Computed values

At the rev-vdW-DF2 level, the surface reaction Al(CH3)2Cl_ads → Al(CH3)2_ads + Cl_ads on RhAl(110), Al/Rh termination (remark: this method puts whole depositions too far uphill) shows a reaction energy (each species adsorbed separately) of 0.08 eV.
At the r²SCAN + SOC level, tetragonal BaCu2Sb2 (space group #129) (r2SCAN-relaxed structure) shows a ballistic conductance per area (across the (001) plane) of 0.147 ×10¹⁵ S/m², a ballistic conductance per area (across the (100) plane) of 0.462 ×10¹⁵ S/m², a ballistic conductance per area (across the (110) plane) of 0.397 ×10¹⁵ S/m², a ballistic conductance per area (across the (101) plane) of 0.430 ×10¹⁵ S/m² and a ballistic conductance per area (across the (111) plane) of 0.385 ×10¹⁵ S/m².
At the DFT-PBEsol level, F segregant at the Σ3 (111)[1-10] STGB in bcc W (A = 0.70 nm² per solute) (remark: only its sign in r2SCAN was checked against measurements) shows a Rice-Wang change in the work of separation per solute atom (negative if embrittling) (solute left where the cleavage finds it) of -3.43 eV.
At the DFT (r2SCAN) level, a pair made of a Zn monovacancy and a Si-for-Ga substitution in monoclinic InGaZnO4 (space group #10) (Ga and Zn ordered in rows, charge -1, C1 symmetry, local vibrational mode: the highest of 4, mainly a stretch of O-Si) (remark: its lab check passed, but had no case like this) shows an isotope shift of the harmonic wavenumber (³⁰Si in place of ²⁸Si at the defect's Si) of -12.1 cm-1 and an isotope shift of the harmonic wavenumber (¹⁸O in place of ¹⁶O at an O 1.62 Å from the defect's Si) of -28.5 cm-1.
At the r²SCAN+rVV10//rev-vdW-DF2 level, the surface reaction CH3CNHC_ads → CH3CNC_ads + H_ads on single-crystal Ru(10-15) (remark: the same calculation in rev-vdW-DF2 missed its lab check) shows an activation barrier from the adsorbed reactant of 1.28 eV.
At the r²SCAN+rVV10 level, the reaction Hf* + 4 F* + Sn(acac)2(g) → Hf vacancy + HfF3(acac)(g) + SnF(acac)(g) at a top Hf atom (originally bonded to 6 F) on amorphous HfF4 (1.39 nm² cell) (remark: this method missed its lab check on which materials etch; one site of one small amorphous model) shows an overall reaction energy per atom removed of 2.47 eV.
At the rev-vdW-DF2//r²SCAN+rVV10 level, the reaction Ru(tmm)(CO)3 → Ru(tmm)(CO)2* + CO (Ru(tmm)(CO)3 = tricarbonyl(trimethylenemethane)ruthenium) at a full inhibitor layer of butanethiol (bound by BuSH + OH* → C4H9S* + H2O; 3.1 per nm²) on a-Ta2O5 with an OH site density of 4.7 sites/nm² (1.27 nm² of surface per supercell) (remark: not checked against measurements; one patch of a glass that a learned potential made; the slab has a lower form) shows a reaction energy (from the separated reactants to the adsorbed products) of 1.10 eV and a reaction energy (from the separated reactants to the separated products) of 1.11 eV.
At the DFT (r2SCAN) level, an O atom (bonded to 4 In; to 3 In without the defect; 3.24 Å from the defect) at interstitial H (charge -1; as H on metal; nearest metals Zn at 1.6 Å, In at 1.9 Å, Zn at 2.4 Å, Zn at 2.7 Å and In at 2.8 Å) in non-crystalline In-Zn oxide of metal composition In:Zn = 1:1 (remark: not checked against measurements; a learned potential made the glass; usually not the lowest form at this charge; without the cell's charged background, about 0.2 eV higher per unit of positive charge; with the core hole its sign may differ) shows an initial-state O 1s binding-energy shift (relative to its element's mean in the defect-free film) of -0.29 eV and an initial-state O 1s binding-energy shift (relative to the same atom without the defect) of -0.05 eV.
According to transition-state theory with Eckart tunneling on PBE0-D3(BJ)//ωB97X-D3(BJ), the gas-phase reaction HF + cyclo[NHSiH2NHSiH2] → NH2SiH2NHSiH2F (second reactant: a molecular model of a silazane ring of two Si; surface modeled: silicon nitride) (remark: not checked against measurements; a structure keeps a stray imaginary mode) has a log10 of the rate constant in cm³ molecule⁻¹ s⁻¹ (100 °C, high-pressure limit) of -16.9, a log10 of the rate constant in cm³ molecule⁻¹ s⁻¹ (200 °C, high-pressure limit) of -16.1, a log10 of the rate constant in cm³ molecule⁻¹ s⁻¹ (300 °C, high-pressure limit) of -15.5 and a log10 of the rate constant in cm³ molecule⁻¹ s⁻¹ (400 °C, high-pressure limit) of -15.1.
At the r²SCAN on HSE06 geometries level, a Cu-for-Si substitution in sinoite (Si2N2O) (charge +1, spin 2, about C1 symmetry, nucleus: Si with 1 O at 1.61 Å and 3 N at 1.71 to 1.74 Å, 3.19 Å from the atom with the most spin) shows a net spin on the atom (in its Voronoi cell) of -0.003 electrons.
At the r²SCAN ΔSCF on r²SCAN+rVV10 geometries level, a surface Hf atom (bonded to 6 O, and to O of the adsorbate; 1.9 Å below the adsorbate-free surface's top heavy atom) beside reacted SOCl2 (split into ClOS (on Hf and O) and Cl (on Hf)) on hydroxylated m-HfO2(-111) with terminal and bridging OH coverages of 2.3 and 2.3 nm⁻² (at a coverage of 0.76/nm²) (remark: its lab check passed, but had no case like this; its calibration, in a metal, may not carry over; other products may be lower; less sure for a transition metal in a compound) shows a core-level Hf 4f7/2 binding energy (from the vacuum level of the adsorbate-free surface, calibrated to one measured line) of 21.48 eV.
According to hybrid DFT (HSE06), orthorhombic La2Rh3Si5 (space group #72) (r2SCAN-relaxed structure, c < a < b) has a product ρλ of resistivity and mean free path (constant mean free path, along a) of 34.8 ×10⁻¹⁶ Ω m², a product ρλ of resistivity and mean free path (constant mean free path, along b) of 25.5 ×10⁻¹⁶ Ω m², a product ρλ of resistivity and mean free path (constant mean free path, along c) of 19.2 ×10⁻¹⁶ Ω m² and a product ρλ of resistivity and mean free path (constant mean free path, from the conductivity's mean over directions) of 25.0 ×10⁻¹⁶ Ω m².